Simulation summary

| crystal | symmetry | system | theory | typical nearest-neighbour Ga–Ga separation [angstrom] | typical interatomic distance from gallium to the closest scandium atom [angstrom] | typical interatomic distance from gallium to the closest aluminum atom [angstrom] | typical nearest-neighbour Sc–Sc separation [angstrom] | typical interatomic distance from scandium to the closest aluminum atom [angstrom] | typical nearest-neighbour Al–Al separation [angstrom] |
|---|---|---|---|---|---|---|---|---|---|
| Al3 Sc1 | Pm-3m | gallium atoms randomly occupying aluminum lattice sites, Al-site fraction 33%, overall site fraction 25.0/100 | GGA-PBEsol | 2.89 | 2.84 | 2.85 | 4.02 | 2.86 | 2.85 |